Calculations on orthorhombic Ni3Rh2 in Immm with r2SCAN yield a ρ_calc of 10.49 g/cm³, a decomposition energy (negative if stable) of 18 meV/atom, a cohesion energy of 4.95 eV per atom and an electronic density of states at the Fermi level N(E_F) of 0.95 per eV per atom.
With r2SCAN+rVV10, we obtain for triclinic Rb2BaCl6 in P-1 a ρ_calc of 3.10 g/cm³, a decomposition energy (negative if stable) of 39 meV/atom and a cohesion energy of 3.36 eV per atom.
With r2SCAN, we obtain for orthorhombic LaCu2Sb2 in Cmcm a ρ_calc of 7.54 g/cm³, a decomposition energy (negative if stable) of 53 meV/atom, a cohesion energy of 3.98 eV per atom and an electronic density of states at the Fermi level N(E_F) of 0.25 per eV per atom.
Calculations on PuHgBi2 in P4/nmm with r2SCAN yield a ρ_calc of 12.61 g/cm³, a decomposition energy (negative if stable) of 31 meV/atom, a cohesion energy of 2.46 eV per atom and an electronic density of states at the Fermi level N(E_F) of 0.78 per eV per atom.
With r2SCAN, we obtain for orthorhombic YCrB4 in Pbam a ρ_calc of 5.18 g/cm³, a decomposition energy (negative if stable) of -113 meV/atom, a cohesion energy of 6.10 eV per atom and an electronic density of states at the Fermi level N(E_F) of 0.04 per eV per atom. In experiments on YCrB4 (Pbam), the density is 5.14 g/cm³ (YCrB4 type).
With r2SCAN, we obtain for Zr3TiCu2 in P4mm a ρ_calc of 6.80 g/cm³, a decomposition energy (negative if stable) of 15 meV/atom, a cohesion energy of 5.03 eV per atom and an electronic density of states at the Fermi level N(E_F) of 0.54 per eV per atom.
Calculations on triclinic Ba15MoP48 in P1 with r2SCANh yield a ρ_calc of 3.76 g/cm³ and a decomposition energy (negative if stable) of 74 meV/atom.
With r2SCAN, we obtain for tetragonal Nb7Re in I4/mmm a ρ_calc of 9.94 g/cm³, a decomposition energy (negative if stable) of 7 meV/atom, a cohesion energy of 6.69 eV per atom and an electronic density of states at the Fermi level N(E_F) of 1.04 per eV per atom.
Calculations on In5Se in C2/m with r2SCAN yield a ρ_calc of 6.54 g/cm³, a cohesion energy of 2.59 eV per atom and an electronic density of states at the Fermi level N(E_F) of 0.35 per eV per atom.
With r2SCAN+U, we obtain for tetragonal Mn16O3SF24 in I-42m a ρ_calc of 4.29 g/cm³ and a decomposition energy (negative if stable) of 21 meV/atom.
With r2SCAN, we obtain for orthorhombic YPdSi in Pmmn a ρ_calc of 6.60 g/cm³, a decomposition energy (negative if stable) of -42 meV/atom, a cohesion energy of 5.35 eV per atom and an electronic density of states at the Fermi level N(E_F) of 0.29 per eV per atom.
With r2SCAN, we obtain for orthorhombic HfCoAl2 in Cmcm a ρ_calc of 7.93 g/cm³, a decomposition energy (negative if stable) of 20 meV/atom, a cohesion energy of 5.08 eV per atom and an electronic density of states at the Fermi level N(E_F) of 0.45 per eV per atom.
With r2SCAN+U, we obtain for Cr4Sn3Ru(PO4)8 in Cm a ρ_calc of 4.22 g/cm³, a decomposition energy (negative if stable) of 120 meV/atom and an electronic density of states at the Fermi level N(E_F) of 0.21 per eV per atom.
With r2SCAN, we obtain for tetragonal ThNi2Zn9 in I41/amd a ρ_calc of 8.80 g/cm³, a decomposition energy (negative if stable) of -21 meV/atom, a cohesion energy of 2.65 eV per atom and an electronic density of states at the Fermi level N(E_F) of 0.40 per eV per atom.
With r2SCAN, we obtain for tetragonal Cr5Si3 in I4/mcm a ρ_calc of 5.86 g/cm³, a decomposition energy (negative if stable) of 26 meV/atom, a cohesion energy of 4.12 eV per atom and an electronic density of states at the Fermi level N(E_F) of 0.53 per eV per atom. In experiments on it, the density is 5.84 g/cm³ (tetragonal).
Calculations on monoclinic hexaindium heptasulfide (In6S7) in P21/m with r2SCAN+rVV10 yield a ρ_calc of 5.09 g/cm³, a decomposition energy (negative if stable) of 13 meV/atom and a cohesion energy of 3.60 eV per atom.
With r2SCAN, we obtain for monoclinic Ba2YCoO5 in P21/c a ρ_calc of 5.60 g/cm³, a decomposition energy (negative if stable) of 3 meV/atom and a cohesion energy of 5.77 eV per atom.
With PBEsol, we obtain for orthorhombic scandium monocarbide (ScC) in Pnma a ρ_calc of 3.90 g/cm³, a decomposition energy (negative if stable) of -32 meV/atom and an electronic density of states at the Fermi level N(E_F) of 0.35 per eV per atom. Experimentally, ScC (hexagonal) has a density of 3.577 g/cm³ (X-ray).
Calculations on triclinic Cu2ZnSnTe2Se2 in P1 (no spin) with r2SCAN+rVV10 yield a ρ_calc of 5.93 g/cm³ and a cohesion energy of 3.32 eV per atom.
With r2SCAN, we obtain for Ba3ZnAl4 in P63mc a ρ_calc of 4.15 g/cm³, a decomposition energy (negative if stable) of 2 meV/atom, a cohesion energy of 3.04 eV per atom and an electronic density of states at the Fermi level N(E_F) of 0.50 per eV per atom.
Calculations on monoclinic Y2IrGe in P21/m with r2SCAN yield a ρ_calc of 8.20 g/cm³, a decomposition energy (negative if stable) of 22 meV/atom, a cohesion energy of 5.75 eV per atom and an electronic density of states at the Fermi level N(E_F) of 0.70 per eV per atom.
Calculations on orthorhombic CsBaFe4As4 in Cmmm with r2SCAN yield a ρ_calc of 5.84 g/cm³, a decomposition energy (negative if stable) of 37 meV/atom, a cohesion energy of 3.79 eV per atom and an electronic density of states at the Fermi level N(E_F) of 0.36 per eV per atom.
Calculations on Ni7Ge in Cmmm with r2SCAN yield a ρ_calc of 9.30 g/cm³, a decomposition energy (negative if stable) of 35 meV/atom, a cohesion energy of 4.64 eV per atom and an electronic density of states at the Fermi level N(E_F) of 0.84 per eV per atom.
Calculations on cubic Zr3Ga in Pm-3m with r2SCAN yield a ρ_calc of 6.96 g/cm³, a decomposition energy (negative if stable) of 47 meV/atom, a cohesion energy of 5.33 eV per atom and an electronic density of states at the Fermi level N(E_F) of 0.64 per eV per atom.